[r²SCAN+D3(BJ)] S3 Sn1 Te1 V1 (space group P3m1, #156), neutral S vacancy (Vac_S) (site 1 of 3), 24-atom supercell (remark: doubtful: the cell, or its vacuum, may be too small for this result): average displacement of first-nearest-neighbor atoms away from the defect site = 0.479 Å, maximum host-atom displacement Δr_max = 0.479 Å
[r²SCAN+rVV10] Ta2W2Se7Te (space group Pm), neutral Te-on-Ta antisite (next to 6 Se), 24-atom cell: average displacement of first-nearest-neighbor atoms away from the defect site = 0.145 Å, maximum host-atom displacement Δr_max = 0.229 Å